First-principles data

formula; case; method; remark; result
decomposition of SiH3CH3* to SiH2CH3* + H* over silicon-terminated tetragonal WSi2(112) with preadsorbed bromine (6.4 atoms/nm²); 1.24 nm² cell; harmonic transition-state theory on RPBE//rev-vdW-DF2; "the surface itself rearranges; the layer has a lower arrangement that the search missed; the reactant is unbound in this method, so this means little"; "log₁₀ of the forward rate constant k_f (s⁻¹) at 200 °C -7.5; log₁₀ of the forward rate constant k_f (s⁻¹) at 300 °C -4.5; log₁₀ of the forward rate constant k_f (s⁻¹) at 400 °C -2.4"
the aqueous conversion of [Ba(H3SiO4)(H2O)8]⁺ (capped square antiprismatic, singlet, ligand bound by 1 OH, protonated at O ×2 and coordinated O) to [Ba(H3SiO4)(H2O)7]⁺ (dodecahedral, singlet, ligand bound by 1 OH, protonated at O ×2 and coordinated O); "balanced by liquid water; ligand, in any protonation state: silicate"; ωB97M-V/SMD//B3LYP-D4 with no outer waters; not checked against measurements; standard-state Gibbs free energy change (25 °C) 3.8 kJ mol⁻¹
gaseous LaH(tBu)2; name: bis(tert-butyl)hydridolanthanum; binary-encounter-Bethe (BEB) theory on G0W0 levels//ωB97X-D3(BJ); not checked against measurements; "k_iz (Maxwellian, T_e = 2 eV) 2.5e-15 m³/s; k_iz (Maxwellian, T_e = 3 eV) 1.3e-14 m³/s; k_iz (Maxwellian, T_e = 5 eV) 6.2e-14 m³/s; k_iz (Maxwellian, T_e = 10 eV) 2.6e-13 m³/s"
amorphous mixed oxide of indium, gallium and zinc in the atomic proportions 1:4:1; "O atom (bonded to 2 In, 1 Ga and 1 Zn; 2.81 Å from the defect) at an O vacancy holding one H (charge +1; as H on metal; the missing O was bonded to 2 Ga and 1 Zn; nearest metals Ga at 1.9 Å, Ga at 1.9 Å, Zn at 2.3 Å, Zn at 3.6 Å and Zn at 3.7 Å)"; r2SCAN meta-GGA; "such values missed their lab check; a learned potential made the glass"; "¹⁷O C_Q 2.64 MHz; EFG asymmetry parameter η 0.51"
the aqueous equilibrium [Au(C2O4)(H2O)]⁻ ⇌ [Au(C2O4)(OH)]²⁻ + H⁺; ligand, in any protonation state: oxalate; PBE0-D3(BJ)/SMD//B3LYP-D4 with 12 explicit outer waters; "the same calculation in ωB97M-V/SMD missed its lab check; the method's mean absolute error on like measurements is 2.2 log units"; acidity constant pK_a at 25 °C 7.5
polar orthorhombic (Pca21) HfO2 with Li on 6.25% of the cation sites and compensating vacancies on 4.69% of the O sites; stress-free, one quasi-random Hf30Li2O61 cell; r2SCAN meta-GGA; "not checked against measurements; the cell is held, and may deform if free"; ⟨ε_∞⟩ 4.52
gas-phase reaction BCl2NH2 + NH3 → BCl(NH2)2 + HCl; -; transition-state theory with Eckart tunneling on PW6B95-D3(BJ)//ωB97X-D3(BJ); the same calculation in ωB97M-V missed its lab check on rates; "log₁₀ of the rate coefficient in cm³ molecule⁻¹ s⁻¹ at 100 °C in the high-pressure limit -18.9; log₁₀ of the rate coefficient in cm³ molecule⁻¹ s⁻¹ at 200 °C in the high-pressure limit -17.7; log₁₀ of the rate coefficient in cm³ molecule⁻¹ s⁻¹ at 300 °C in the high-pressure limit -16.8; log₁₀ of the rate coefficient in cm³ molecule⁻¹ s⁻¹ at 400 °C in the high-pressure limit -16.2"
Bi interstitial in a-TiN; relaxed from the largest voids, mean over sites; PBEsol on r2SCAN geometries; "not checked against measurements; a learned potential made the glass"; solution energy with respect to elemental bulk Bi 1.82 eV
amorphous Ga-Zn-O with Ga:Zn = 1:2; "O atom (neighbours Ga at 1.83 Å (which has 4 O), Zn at 1.90 Å (3 O), Zn at 2.01 Å (4 O); 2.82 Å from the defect) at an O vacancy (charge 0; the missing O was bonded to 1 Ga and 3 Zn; nearest metals Zn at 1.5 Å, Ga at 1.7 Å, Zn at 2.0 Å, Zn at 3.1 Å and Zn at 3.2 Å), 1 eV broadening, energy scale calibrated to ZnO's measured peak"; LAK with a full core hole on r2SCAN geometries; "such values missed their lab check; a learned potential made the glass"; oxygen K-edge absorption peak energy (5th of 5 peaks) 545.7 eV
adsorbate-free wurtzite-structure ZnO(10-10); ordered monolayer of the amine C10H6F17N (R-NH2 → RNH2*, R = 1H,1H,2H,2H-perfluorodecyl), 1.99 molecules per nm², 1 per cell; rev-vdW-DF2; not checked against measurements; "grafting energy per molecule from the vapour onto the ungrafted surface (favourable when negative) -2.20 eV; area-normalised energy of reaction between the uncoated substrate and the vapour (negative when exothermic) -4.4 eV/nm²"
AlN (aluminium nitride); scandium–titanium defect pair (Sc_Al–Ti_Al), charge 0, spin 1/2, about Cs symmetry, nucleus: Al with 4 N at 1.88 to 1.91 Å, 3.02 Å from the atom with the most spin; DD-PBE0 on HSE06 geometries; the isotropic part lacks core polarization; "a_iso(²⁷Al) 25.7 MHz; ²⁷Al anisotropic hyperfine constant b (A∥ = a + 2b) 1.12 MHz"
clean (100) facet of the cubic polymorph of TaN (distorted structure); "surface Ta atom (bonded to 4 N, and to C of the adsorbate; 0.7 Å below the adsorbate-free surface's top heavy atom; one of 2 alike) beside reacted CF (split into C (on N and Ta) and F (on Ta)), coverage 0.65 per nm²"; PBEsol ΔSCF on r2SCAN+rVV10 geometries; "its lab check passed, but had no case like this; the thin slab distorts; the surface is metastable, as it has a lower form; the slab is probably too thin, so it may be 0.4 eV off; its calibration, in a metal, may not carry over; other products may be lower"; Ta 4f7/2 binding energy (referenced to the Fermi level, calibrated to one measured line) 23.45 eV